DFT results

formula, symmetry, system, method, result
Ba₂In₃Bi₂, C2/m, -, DFT-HSE06, density of states within about 0.2 eV of the Fermi level 0.387 states/eV per atom
Pt4GeSi, P4/mmm, -, DFT-PBEsol, density of states within about 0.4 eV of the Fermi level 0.268 states/eV per atom
ordered Ba₀.₅Sr₀.₅AlNbO₅, C2, -, DFT-HSE06, volume 14 Å³ per atom
CrGaSe3, P-1, "Al substituting for Ga, 1 in 6", DFT (LDA), net spin moment of the cell 18 μB; largest spin moment on one atom 3.321 μB